| Formula | Symmetry | Theory | Shear modulus of elasticity [GPa] | E [GPa] |
|---|---|---|---|---|
| SrTe3O8 | P42/m, #84 | r2SCAN | 30 | 81 |
| mercury zinc sulfide (Hg2ZnS3) | Cmc21, #36 | r²SCAN+rVV10 | 19 | 52 |